## Pt₂Cu₃Au₃ (P2/m), ordered, space group P2/m, 53% unlike pairs
DFT (LDA) results
remark: doubtful: it includes the strain energy of another functional's geometry
ΔE relative to the P2/m ordered structure (67% unlike pairs): 57.53 meV/atom